Simulation summary

- uncharged 180° domain wall in an NbOI2-type monolayer of NbOCl2, at +2% strain along the metal-oxygen chain axis with the other axis held, started between two pairs of chains, two walls per 2 cells: r2SCAN+rVV10 (remark: not checked against measurements; the wall may be at a saddle, and functionals differ widely) wall energy (negative if stripes are preferred) 0.11 meV/Å, peak polar displacement between the walls as a share of the uniform layer's 1